Crystal	Space group	Case	Theory	Remark	Top optical phonon [cm⁻¹]
monoclinic C$_{12}$H$_{12}$O$_4$	C2/m, #12	at p = 3 GPa	rVV10	without LO-TO splitting	3152
Co7Au2	P-31m	-	DFT-PBEsol	without LO-TO splitting	301
trigonal Co$_4$Nb$_2$Si$_3$	P-3m1, #164	-	DFT-r2SCAN	doubtful: a missing or small moment may come from starting with too little spin, or none; without LO-TO splitting	378
Ta2PdSi2	P4/mbm	-	SevenNet-l3i5 (machine-learned potential)	without LO-TO splitting	464
monoclinic Al$_2$La$_2$N$_2$PdPt	P2$_1$/m, #11	-	PET-OMat-S (machine-learned potential)	without LO-TO splitting	661
tetragonal CuIn$_5$Yb	P4/mmm, #123	-	MACE-MPA-0 (machine-learned potential)	without LO-TO splitting	132
monoclinic S$_{10}$SnTi$_4$	C2/m, #12	-	PET-OMAD-S+D3(BJ) (machine-learned potential)	without LO-TO splitting	383
orthorhombic Al$_3$As$_4$Ga$_4$Sb$_3$	Imm2, #44	-	SevenNet-0 (machine-learned potential)	without LO-TO splitting	313